DFT results

We ran DFT-LDA on polar orthorhombic (Pca21) HfO2 with Sn on 6.25% of the cation sites and uncompensated vacancies on 3.12% of the O sites (stress-free, one quasi-random Hf30Sn2O62 cell, uniform polarization reversal through the tetragonal structure) (remark: the same calculation in r2SCAN+rVV10 missed its lab check; the tetragonal structure is distorted; real films switch at far lower fields) and found that its ideal coercive field from the steepest point of the switching energy profile, forward is 16.0 MV/cm and its Ec (intrinsic, max. path slope, backward) is 10.1 MV/cm.
When polar orthorhombic (Pca21) Hf0.5Zr0.5O2 ((111) film at -1% biaxial strain, one quasi-random Hf16Zr16O64 cell, uniform polarization reversal with the polar and spacer layers swapping roles) is calculated with r2SCAN+rVV10 (remark: this method missed its lab check; real films switch at far lower fields), the ideal coercive field from the steepest point of the switching energy profile, forward is 14.2 MV/cm and the Ec (intrinsic, max. path slope, backward) is 13.9 MV/cm.
When La-doped wurtzite Al0.67Sc0.33N with La on 16.7% of cation sites (-3% biaxially strained (0001) film, disorder represented by a single Al24Sc16La8N48 SQS, concerted polarization flip through the flat-layered hexagonal structure) is calculated with r2SCAN meta-GGA (remark: the same calculation in r2SCAN+rVV10 missed its lab check; real films switch at far lower fields), the ideal coercive field from the steepest point of the switching energy profile, forward is 38.2 MV/cm and the Ec (intrinsic, max. path slope, backward) is 39.1 MV/cm.
When cation-codoped polar orthorhombic Hf0.5Zr0.5O2 containing Sc (12.5% of cation sites) and Ta (12.5% of cation sites) (unstressed, one Hf12Zr12Sc4Ta4O64 SQS, uniform polarization inversion, polar → tetragonal → reversed polar) is calculated with r2SCAN+rVV10 (remark: this method missed its lab check; real films switch at far lower fields), the ideal coercive field from the steepest point of the switching energy profile, forward is 13.9 MV/cm and the Ec (intrinsic, max. path slope, backward) is 18.0 MV/cm.
We ran r2SCAN+rVV10 on Ta,N-codoped polar orthorhombic HfO2 (Pca2₁) with Ta on 3.12% of cation sites and N on 1.56% of anion sites (fully relaxed at zero stress, one Hf31TaO63N special quasirandom structure, uniform switching path that exchanges the polar and spacer layers) (remark: this method missed its lab check; another path to the same state is lower; real films switch at far lower fields) and found that its ideal coercive field from the steepest point of the switching energy profile, forward is 15.8 MV/cm and its Ec (intrinsic, max. path slope, backward) is 15.9 MV/cm.
When HfO2:Al (Pca2₁, 6.25% cation-site substitution, 1.56% of O sites vacant for charge balance) ((111) layer under equibiaxial strain of +1%, one Hf30Al2O63 special quasi-random cell, domain-wall-free polarization reversal through the tetragonal phase) is calculated with r2SCAN meta-GGA (remark: the same calculation in r2SCAN+rVV10 missed its lab check; the tetragonal structure is distorted; real films switch at far lower fields), the ideal coercive field from the steepest point of the switching energy profile, forward is 11.1 MV/cm and the Ec (intrinsic, max. path slope, backward) is 7.0 MV/cm.
When wurtzite AlN ((0001) film at +2% biaxial strain, uniform polarization reversal through the layered hexagonal structure) is calculated with DFT-LDA (remark: the same calculation in r2SCAN+rVV10 missed its lab check; real films switch at far lower fields), the ideal coercive field from the steepest point of the switching energy profile, forward is 27.5 MV/cm and the Ec (intrinsic, max. path slope, backward) is 27.4 MV/cm.
We ran r2SCAN+rVV10 on orthorhombic Pca2_1 ZrO2:Al (6.25% of cation sites) with compensating vacancies on 1.56% and additional uncompensated vacancies on 1.56% of the O sites (fully relaxed at zero stress, one Zr30Al2O62 special quasirandom structure, uniform switching path that exchanges the polar and spacer layers) (remark: this method missed its lab check; real films switch at far lower fields) and found that its ideal coercive field from the steepest point of the switching energy profile, forward is 6.5 MV/cm and its Ec (intrinsic, max. path slope, backward) is 1.7 MV/cm.